Simulation summary

- Si vacancy with N in place of C beside it near the interface of SiO2 on the polar faces of 4H-SiC, d = 3.2 Å into 4H-SiC, interface 1: SiO2/Si-face 4H-SiC(0001): HSE06 (remark: one site in one model; the defect moves or rebonds away from this site; its rebonding leaves an atom further out short of a bond; a broken-symmetry spin state; this method missed its lab check) transition level above valence band of 4H-SiC (+3/0) 0.37 eV
- Si vacancy (V_Si) near the Al2O3/4H-SiC(0001) interface, 5.9 Å into 4H-SiC from interface 1 (Si face, (0001), 4H-SiC/Al2O3), site bonded to 4 C: HISS (remark: one site in one model; a metastable level in HSE06; the defect moves or rebonds away from this site; the same calculation in HSE06 missed its lab check) transition level above valence band of 4H-SiC (+1/-1) 2.16 eV